DFT results

With ωB97M-V with measured sublimation enthalpies and rev-vdW-DF2's formation energy of the solid, we obtain for the reaction Ti(CH3CH(CH3)O)4(g) + 3 Al(CH3)3(g) → Al3Ti(s) + 4 CH3C(CH3)O(g) + 3 CH3CCH(g) + 19/2 H2(g) (remark: this method missed its lab check) a ΔH_298K for the reaction of 12.74 eV.
With transition-state theory on rev-vdW-DF2//r2SCAN+rVV10, we obtain for the reaction N-H* + HfCpCl3 → N-Hf(C5H5)Cl2* + HCl (HfCpCl3 = trichloro(cyclopentadienyl)hafnium) at a full inhibitor layer of acetylacetone (enol) (bound by Hacac + NH2* → C5H7O2* + NH3; 3.4 per nm²) on amorphous Si3N4 film surface with NH2 and NH site densities of 4.3 and 4.3 nm⁻², respectively (lateral cell area 1.16 nm², under 10 Pa of gas) (remark: not checked against measurements; from a constrained structure, not a true saddle; its edge-sharing tetrahedra may be unusually reactive; one patch of a glass that a learned potential made; the final products' energy is unknown; the slab has a lower form; with estimated vibrations) a log10 of the net rate per site in s⁻¹ at 150 °C, ignoring competing reactions of -64.4, a log10 of the net rate per site in s⁻¹ at 250 °C, ignoring competing reactions of -52.8 and a log10 of the net rate per site in s⁻¹ at 350 °C, ignoring competing reactions of -44.9.
With rev-vdW-DF2, we obtain for the reaction Ni(acac)2(g) + SiH2Cl2(g) → NiSi(s) + 3 C2H2(g) + 4 CO(g) + 4 H2(g) + 2 HCl(g) (acac: acetylacetonate) (remark: this method missed its lab check, putting depositions too far uphill) a reaction energy (electronic) of 13.75 eV, a reaction free energy at 200 °C with each gas at 1 bar of 4.70 eV, a reaction free energy at 300 °C with each gas at 1 bar of 3.12 eV and a reaction free energy at 400 °C with each gas at 1 bar of 1.52 eV.
With scalar-relativistic LDA, we obtain for a pair of neutral Hf atoms in vacuum (lowest potential curve found, separated-atom asymptote set to zero) (remark: not checked against measurements; lacks spin-orbit coupling, which matters here) an interatomic potential at 1.1 Å of 150.9 eV, an interatomic potential at 1.2 Å of 92.25 eV, an interatomic potential at 1.3 Å of 56.80 eV, an interatomic potential at 1.4 Å of 34.02 eV, an interatomic potential at 1.5 Å of 19.53 eV and an interatomic potential at 1.6 Å of 10.46 eV.